Simulation summary

compound & symmetry & functional & average atomic basin volume of zirconium from Bader analysis [Å^3] & average atomic basin volume of titanium from Bader analysis [Å^3] & average atomic basin volume of indium from Bader analysis [Å^3] \\
\hline
ZrTi$_2$In$_5$ & I4/mmm, No. 139 & DFT (r2SCAN) & 17.5 & 14.0 & 23.8 \\